compound & symmetry & functional & remark & net spin moment [μB per atom] \\
\hline
copper phosphide (CuP$_3$) & I-42d & HSEsol & - & 0.00 \\
titanium tin tantalum oxide (Ti$_3$Sn$_8$TaO$_{16}$) & C222 & r2SCAN+U & - & 0.00 \\
Hf(CN2)2 & Pbcn & r2SCAN & - & 0.00 \\
LiCa2Os3 & P63/mmc & r2SCAN & - & 0.00 \\
Ta$_{12}$As$_9$S$_8$ & R3m & r2SCAN & - & 0.00 \\
LiBa2CaLaSi2N6 & Cc & r2SCANh & - & 0.00 \\
KSr$_3$Ge$_2$Ta$_2$O$_{12}$ & Pn-3m & r2SCAN & the magnetic order is undecided & 0.05 \\
Y$_8$Ge$_5$Sb & I-4 & r2SCAN+rVV10 & the magnetic order is undecided & 0.05 \\